Relaxed structures from a DFT study of CH3CH2CH adsorbed on Si-terminated Mo5Si3(110)

They can include metastable forms and reference structures, such as a clean host or a free molecule. Learned potentials proposed many of the starting structures, and made any amorphous part.

A slab (C3H6Mo30Si24), relaxed in rev-vdW-DF2 with the first 21 atoms held:
63
Lattice="10.0396 0 0 -0.743 10.012 0 0 0 25" pbc="T T F"
Si 9.141 0.834 6
Si 7.344 2.503 6
Si 5.547 4.172 6
Si 3.75 5.84 6
Si 1.953 7.509 6
Si 0.156 9.178 6
Mo 6.842 0.161 7.01
Mo 1.4 1.508 7.01
Mo 3.248 3.498 7.01
Mo 7.846 4.845 7.01
Mo -0.346 6.835 7.01
Mo 4.251 8.183 7.01
Si 4.121 0.834 7.129
Si 0.527 4.172 7.129
Si 6.973 7.509 7.129
Mo 8.93 2.409 8.058
Mo 5.758 2.597 8.058
Mo 5.335 5.746 8.058
Mo 2.164 5.935 8.058
Mo 1.741 9.083 8.058
Mo 8.61 9.272 8.058
Mo 5.002 0.021 9.43
Si 0.756 0.816 9.354
Si 7.488 0.83 9.386
Mo 3.239 1.655 9.421
Mo 1.41 3.352 9.421
Si 3.874 4.172 9.38
Si 7.236 4.151 9.383
Mo -0.349 4.99 9.43
Mo 7.846 6.683 9.433
Si 0.274 7.529 9.386
Si 3.604 7.524 9.383
Mo 6.083 8.319 9.433
Mo 5.748 2.578 10.737
Mo 5.349 5.761 10.735
Mo 2.145 5.923 10.735
Mo 8.957 2.43 10.774
Mo 1.759 9.114 10.775
Mo 8.589 9.249 10.751
Mo 1.453 1.564 11.624
Mo 6.782 0.136 11.716
Mo 3.258 3.509 11.74
Mo 7.849 4.854 11.738
Mo -0.367 6.774 11.717
Mo 4.26 8.186 11.738
Si 4.107 0.844 11.847
Si 0.538 4.158 11.848
Si 6.973 7.51 11.849
Si 9.083 0.791 12.775
Si 7.32 2.471 12.782
Si 5.552 4.171 12.763
Si 3.749 5.845 12.763
Si 1.924 7.482 12.778
Si 0.113 9.117 12.779
C 10.029 0 14.257
H 7.811 8.48 14.666
H 0.653 0.708 14.778
C 8.479 9.153 15.233
H -0.047 7.628 15.594
H 7.82 9.814 15.823
C 9.368 8.332 16.166
H -0.001 8.981 16.749
H 8.761 7.747 16.873

A slab (C3H6Mo30Si24), relaxed in rev-vdW-DF2 with the first 21 atoms held:
63
Lattice="10.0396 0 0 -0.743 10.012 0 0 0 25" pbc="T T F"
Si 9.141 0.834 6
Si 7.344 2.503 6
Si 5.547 4.172 6
Si 3.75 5.84 6
Si 1.953 7.509 6
Si 0.156 9.178 6
Mo 6.842 0.161 7.01
Mo 1.4 1.508 7.01
Mo 3.248 3.498 7.01
Mo 7.846 4.845 7.01
Mo -0.346 6.835 7.01
Mo 4.251 8.183 7.01
Si 4.121 0.834 7.129
Si 0.527 4.172 7.129
Si 6.973 7.509 7.129
Mo 8.93 2.409 8.058
Mo 5.758 2.597 8.058
Mo 5.335 5.746 8.058
Mo 2.164 5.935 8.058
Mo 1.741 9.083 8.058
Mo 8.61 9.272 8.058
Mo 4.999 0.017 9.428
Si 0.775 0.833 9.378
Si 7.452 0.853 9.382
Mo 3.238 1.654 9.421
Mo 1.409 3.351 9.421
Si 3.891 4.191 9.356
Si 7.2 4.175 9.388
Mo -0.354 4.987 9.427
Mo 7.861 6.699 9.434
Si 0.301 7.494 9.383
Si 3.63 7.489 9.388
Mo 6.098 8.335 9.434
Mo 8.937 2.427 10.734
Mo 1.761 9.091 10.737
Mo 8.597 9.258 10.733
Mo 5.725 2.58 10.781
Mo 5.358 5.77 10.752
Mo 2.15 5.899 10.785
Mo 3.176 3.422 11.62
Mo 6.839 0.155 11.738
Mo 1.385 1.492 11.735
Mo 7.911 4.875 11.72
Mo -0.353 6.83 11.738
Mo 4.276 8.254 11.719
Si 4.112 0.842 11.844
Si 0.533 4.163 11.841
Si 6.975 7.514 11.849
Si 9.135 0.834 12.763
Si 7.371 2.537 12.78
Si 5.621 4.225 12.768
Si 3.805 5.93 12.771
Si 1.984 7.536 12.784
Si 0.156 9.172 12.763
C 4.564 4.921 14.224
H 2.988 3.433 14.345
H 5.186 5.565 14.873
C 3.677 3.972 15.029
H 5.066 2.3 15.172
H 3.027 4.565 15.696
C 4.475 2.95 15.837
H 3.809 2.308 16.432
H 5.175 3.45 16.524

A slab (C3H6Mo30Si24), relaxed in rev-vdW-DF2 with the first 21 atoms held:
63
Lattice="10.0396 0 0 -0.743 10.012 0 0 0 25" pbc="T T F"
Si 9.141 0.834 6
Si 7.344 2.503 6
Si 5.547 4.172 6
Si 3.75 5.84 6
Si 1.953 7.509 6
Si 0.156 9.178 6
Mo 6.842 0.161 7.01
Mo 1.4 1.508 7.01
Mo 3.248 3.498 7.01
Mo 7.846 4.845 7.01
Mo -0.346 6.835 7.01
Mo 4.251 8.183 7.01
Si 4.121 0.834 7.129
Si 0.527 4.172 7.129
Si 6.973 7.509 7.129
Mo 8.93 2.409 8.058
Mo 5.758 2.597 8.058
Mo 5.335 5.746 8.058
Mo 2.164 5.935 8.058
Mo 1.741 9.083 8.058
Mo 8.61 9.272 8.058
Mo 5.002 0.02 9.428
Si 0.756 0.815 9.355
Si 7.489 0.831 9.388
Mo 3.239 1.655 9.421
Mo 1.411 3.353 9.421
Si 3.875 4.171 9.378
Si 7.237 4.151 9.383
Mo -0.351 4.989 9.428
Mo 7.846 6.683 9.434
Si 0.274 7.529 9.388
Si 3.606 7.524 9.382
Mo 6.085 8.32 9.434
Mo 5.751 2.577 10.737
Mo 5.349 5.76 10.733
Mo 2.146 5.926 10.734
Mo 8.964 2.425 10.785
Mo 1.756 9.118 10.781
Mo 8.587 9.248 10.753
Mo 1.47 1.584 11.619
Mo 6.774 0.131 11.719
Mo 3.263 3.514 11.735
Mo 7.85 4.852 11.738
Mo -0.37 6.768 11.72
Mo 4.256 8.185 11.738
Si 4.112 0.843 11.844
Si 0.536 4.165 11.842
Si 6.968 7.506 11.85
Si 9.058 0.774 12.773
Si 7.319 2.47 12.784
Si 5.553 4.171 12.763
Si 3.749 5.846 12.763
Si 1.921 7.479 12.78
Si 0.108 9.101 12.769
C 0.072 0.082 14.228
H 1.44 1.76 14.379
H 8.767 9.419 14.864
C 0.948 1.027 15.051
H 1.971 9.772 15.195
H 0.303 1.624 15.72
C 2.016 0.295 15.861
H 2.604 0.998 16.468
H 0.82 9.565 16.536

A slab (C3H6Mo30Si24), relaxed in rev-vdW-DF2 with the first 21 atoms held:
63
Lattice="10.0396 0 0 -0.743 10.012 0 0 0 25" pbc="T T F"
Si 9.141 0.834 6
Si 7.344 2.503 6
Si 5.547 4.172 6
Si 3.75 5.84 6
Si 1.953 7.509 6
Si 0.156 9.178 6
Mo 6.842 0.161 7.01
Mo 1.4 1.508 7.01
Mo 3.248 3.498 7.01
Mo 7.846 4.845 7.01
Mo -0.346 6.835 7.01
Mo 4.251 8.183 7.01
Si 4.121 0.834 7.129
Si 0.527 4.172 7.129
Si 6.973 7.509 7.129
Mo 8.93 2.409 8.058
Mo 5.758 2.597 8.058
Mo 5.335 5.746 8.058
Mo 2.164 5.935 8.058
Mo 1.741 9.083 8.058
Mo 8.61 9.272 8.058
Mo 4.992 0.02 9.433
Si 0.776 0.841 9.385
Si 7.462 0.835 9.376
Mo 3.227 1.662 9.442
Si 3.876 4.16 9.384
Si 7.216 4.176 9.378
Mo -0.37 5.008 9.421
Mo 7.845 6.696 9.425
Si 0.273 7.517 9.378
Si 3.622 7.513 9.377
Mo 6.084 8.334 9.43
Mo 1.392 3.367 9.511
Mo 8.947 2.437 10.714
Mo 5.748 2.591 10.724
Mo 5.336 5.754 10.714
Mo 2.134 5.919 10.715
Mo 1.728 9.108 10.735
Mo 8.598 9.262 10.72
Mo 6.809 0.152 11.726
Mo 7.829 4.859 11.738
Mo -0.37 6.834 11.73
Mo 4.25 8.206 11.728
Si 4.115 0.841 11.823
Mo 1.396 1.467 11.814
Mo 3.218 3.504 11.804
Si 6.963 7.508 11.834
Si 0.448 4.256 11.94
Si 9.089 0.801 12.724
Si 7.355 2.505 12.742
Si 3.76 5.878 12.721
Si 1.954 7.498 12.738
Si 5.539 4.171 12.771
Si 0.137 9.144 12.799
C 1.582 3.345 13.239
H 1.045 2.33 13.486
H 1.924 4.968 14.614
C 1.705 3.887 14.671
H 9.62 4.153 15.082
H 2.586 3.424 15.151
C 0.456 3.651 15.522
H 0.225 2.576 15.604
H 0.6 4.04 16.541

A slab (C3H6Mo30Si24), relaxed in rev-vdW-DF2 with the first 21 atoms held:
63
Lattice="10.0396 0 0 -0.743 10.012 0 0 0 25" pbc="T T F"
Si 9.141 0.834 6
Si 7.344 2.503 6
Si 5.547 4.172 6
Si 3.75 5.84 6
Si 1.953 7.509 6
Si 0.156 9.178 6
Mo 6.842 0.161 7.01
Mo 1.4 1.508 7.01
Mo 3.248 3.498 7.01
Mo 7.846 4.845 7.01
Mo -0.346 6.835 7.01
Mo 4.251 8.183 7.01
Si 4.121 0.834 7.129
Si 0.527 4.172 7.129
Si 6.973 7.509 7.129
Mo 8.93 2.409 8.058
Mo 5.758 2.597 8.058
Mo 5.335 5.746 8.058
Mo 2.164 5.935 8.058
Mo 1.741 9.083 8.058
Mo 8.61 9.272 8.058
Mo 5.001 0.017 9.424
Si 0.774 0.828 9.383
Si 7.469 0.837 9.383
Mo 3.241 1.652 9.426
Mo 1.412 3.35 9.409
Si 3.881 4.172 9.384
Si 7.231 4.179 9.412
Mo -0.361 4.995 9.434
Mo 7.863 6.682 9.439
Si 0.27 7.497 9.414
Si 3.623 7.507 9.383
Mo 6.087 8.331 9.404
Mo 8.933 2.441 10.741
Mo 5.754 2.591 10.72
Mo 5.371 5.753 10.747
Mo 2.13 5.928 10.739
Mo 1.746 9.089 10.719
Mo 8.604 9.235 10.746
Mo 6.835 0.17 11.736
Mo 1.405 1.505 11.737
Mo 3.25 3.493 11.738
Mo 4.241 8.188 11.736
Si 4.12 0.835 11.837
Si 0.587 4.114 11.777
Si 6.887 7.588 11.762
Mo 7.86 4.861 11.905
Mo -0.361 6.816 11.916
Si 9.143 0.839 12.753
Si 7.34 2.485 12.773
Si 5.527 4.164 12.768
Si 3.745 5.837 12.752
Si 1.969 7.513 12.766
Si 0.159 9.197 12.768
C 8.715 5.871 13.614
H 7.987 6.56 14.086
H 0.194 4.461 14.29
C 9.45 5.12 14.714
H 8.732 4.438 15.212
H 0.814 6.674 15.335
C 0.035 6.031 15.774
H 9.314 6.689 16.224
H 0.493 5.439 16.58
